* VTa2NbO8 (space group Cmm2): PBEsol mean atomic volume 11.4 A^3/atom
* La2YNbO7 (space group Ama2): LDA mean atomic volume 13.6 A^3/atom
* Cd3Zn5 (space group Pmm2), at 3 GPa: LDA (remark: doubtful: it relaxed to a cell whose proportions differ from the given one's by over 8%) mean atomic volume 16.0 A^3/atom
* ZnTlInO4 (space group R3m): SevenNet-l3i5+D3(BJ) (machine-learned potential) mean atomic volume 13.9 A^3/atom